Within DFT-PBEsol, hexagonal AgCl [No. 194] (remark: doubtful: it includes the strain energy of another functional's geometry) is found to have an energy relative to the rock-salt phase of 14.37 meV per atom.